| compound | symmetry | functional | volume [Å³ per atom] |
|---|---|---|---|
| CuNbPdRu | Pmmm | PBEsol | 14 |